crystal & case & theory & remark & smallest bonded Ti–Si distance [angstrom] & maximum Ti–Si bond length [angstrom] & Ti–Cl bond length to the adsorbate [angstrom] \\
\hline
clean C54-TiSi2(001) & surface Ti atom (bonded to 8 Si, and to Cl of the adsorbate; 0.1 Å above the adsorbate-free surface's top heavy atom; one of 2 alike) beside reacted SnCl4 (split into Cl2Sn (on Si and Ti) and 2 × Cl (on Ti)), at a coverage of 0.64/nm² & r²SCAN+rVV10 & the thin slab distorts; the surface is metastable, as it has a lower form; other products may be lower & 2.62 & 2.86 & 2.26 \\